Calculated properties

Compound	Symmetry	Method	Volume [Å³ per atom]
Pb2Sn2SeS3	Cmmm	N12	25.8
CdSn2Br6	#162	r2SCAN+rVV10	32.5